Simulation summary

| formula | space group | theory | result |
|---|---|---|---|
| Co5MnO12 | C2/m | r²SCAN+U+rVV10 | mean spins with what they induce (Mn) 3 μB |
| NdFe2Si2 | I4/mmm | DFT (r2SCAN) | mean spins with what they induce (Fe) 2.54 μB |
| AgV2F12 | P-1 | r²SCAN+rVV10 | mean spins with what they induce (Ag) 1 μB |
| Ca2NbWO6 | P2_1/c | DFT (r2SCAN) | mean spins with what they induce (W) 2.77 μB |
| CaFe2AsP | I4mm | DFT (r2SCAN) | mean spins with what they induce (Fe) 2.65 μB |
| Rb3TlRu2O8 | P-3m1 | DFT (r2SCAN) | mean spins with what they induce (Ru) 2 μB |
| Mn(SO4)Cl | C2/c | r²SCAN+U | mean spins with what they induce (Mn) 4 μB |
| CsFe(CO3)2 | R-3 | r²SCAN+U | mean spins with what they induce (Fe) 5 μB |
| CsFe2S3 | Cmcm | DFT (r2SCAN) | mean spins with what they induce (Fe) 3.71 μB |
| LiTiI4 | P2/m | r²SCAN+U+rVV10 | mean spins with what they induce (Ti) 1 μB |
| BiIn2CrO6 | R3 | r²SCAN+U | mean spins with what they induce (Cr) 3 μB |
| Cs2LiMnO4 | Cmc21 | r²SCAN+U | mean spins with what they induce (Mn) 2 μB |
| InCrF6 | C2/m | r²SCAN+U+rVV10 | mean spins with what they induce (Cr) 3 μB |
| Co2(SeO3)F2 | Pnma | r²SCAN+U | mean spins with what they induce (Co) 3 μB |
| Fr5IrO6 | C2/m | DFT (r2SCAN) | mean spins with what they induce (Ir) 1.98 μB |
| Sr3ZnRu2O9 | P-3m1 | DFT (r2SCAN) | mean spins with what they induce (Ru) 2.68 μB |